Computed values

Within LDA, tetragonal CuCo7 [P4/mmm] (remark: doubtful: it includes the strain energy of another functional's geometry) is found to have a formation energy of 0.1 eV per atom.
Within rSCAN, hexagonal Zr4AlGe [P-6m2] (remark: doubtful: it includes the strain energy of another functional's geometry) is found to have a formation energy of -0.5 eV per atom.
monoclinic ordered Sn0.5Si0.5O2 [P2_1] was studied in PBE (remark: doubtful), where its formation energy equals -2.0 eV per atom.
Within PBEsol, hexagonal NbAl5 [P6_322] is found to have a formation energy of -0.2 eV per atom.
Within PBE, hexagonal Ru2P [P-62m] (remark: doubtful: it includes the strain energy of another functional's geometry) is found to have a formation energy of -0.3 eV per atom.
Within PBEsol, cubic FeNi [Pm-3m] is found to have a formation energy of 0.1 eV per atom.
rhombohedral ScAlO3 [R32] was studied in r2SCAN, where its formation energy equals -3.5 eV per atom.
Within PBEsol, Mn2Fe4CdGe [R-3m] (remark: doubtful: it includes the strain energy of another functional's geometry) is found to have a formation energy of 0.2 eV per atom.
cubic Sc2O3 was studied in MACE-MPA-0 (machine-learned potential), where its formation energy equals -3.7 eV per atom. In the lab, it shows a formation enthalpy of -1908 kJ/mol.
Within PBE, tetragonal Ag8O3S [P-42m] (remark: doubtful: it includes the strain energy of another functional's geometry) is found to have a formation energy of 0.0 eV per atom.
Within MACE-MPA-0 (machine-learned potential), tetragonal Ca2HfSnO6 [I4/m] is found to have a formation energy of -2.9 eV per atom.
Within PET-OMat-S (machine-learned potential), GaAlP2 [R3m] is found to have a formation energy of -0.5 eV per atom.